Calculated properties

transition-state theory on ωB97M-V//r2SCAN+rVV10 gives bis(ethylcyclopentadienyl)ruthenium adsorbed on a full inhibitor layer of butanoic acid (bound by nPrCOOH + OH* → C4H7O2* + H2O; 3.4 per nm²), less one molecule per cell, on amorphous SiO2 with 4.1 OH/nm² (supercell area 1.45 nm², p_gas = 10 Pa) (remark: not checked against measurements; one patch of a glass that a learned potential made; the slab has a lower form; with estimated vibrations) a log10 θ_mol,eq (fractional, non-reactive) at 250 °C of -6.4. transition-state theory on r2SCAN+rVV10 gives HfCl4 adsorbed on a full inhibitor layer of hexafluoroacetylacetone (enol) (bound by Hhfac → C5HO2F6* + ½ H2; 2.5 per nm²) on clean Ru(0001) surface (supercell area 1.57 nm², p_gas = 10 Pa) (remark: not checked against measurements; with estimated vibrations) a log10 θ_mol,eq (fractional, non-reactive) at 250 °C of -9.4.